holes self-trapped as a peroxide in the +2 charge state in amorphous indium zinc oxide (In:Zn atomic ratio 1:5), Fermi level at the conduction band minimum, against the perfect film | DD-PBE0 (remark: a learned potential made the glass; not checked against measurements, and a related check on crystals missed) | standard deviation over sites at the top of the valence band of the formation energy (charge +2) 0.39 eV
holes self-trapped as a peroxide in the +2 charge state in amorphous indium zinc oxide (In:Zn atomic ratio 2:1), Fermi level at the conduction band minimum, against the perfect film | r2SCAN meta-GGA (remark: a learned potential made the glass; not checked against measurements, and a related check on crystals missed) | standard deviation over sites at the top of the valence band of the formation energy (charge +2) 0.22 eV
holes self-trapped as a peroxide in the +2 charge state in amorphous indium gallium oxide (In:Ga atomic ratio 3:1), Fermi level at the conduction band minimum, against the perfect film | HISS (remark: a learned potential made the glass; not checked against measurements, and a related check on crystals missed) | standard deviation over sites at the top of the valence band of the formation energy (charge +2) 0.27 eV
self-trapped holes (a peroxide at charge +2) in amorphous In-Zn oxide (In:Zn = 1:2), Fermi level at the conduction band minimum, against the perfect film | HSE06 hybrid DFT (remark: a learned potential made the glass; not checked against measurements, and a related check on crystals missed) | standard deviation over sites at the top of the valence band of the formation energy (charge +2) 0.30 eV